Simulation summary

r²SCAN predicts that Ti3Si4 in Cmcm has a mean interband ε2 from 800 to 2500 nm of 39.

r²SCAN predicts that Cu2Zn8Al in C2/m has a reflectance (450 nm) of 78 %, a reflectance (550 nm) of 84 %, a reflectance (633 nm) of 86 % and a reflectance (650 nm) of 86 %.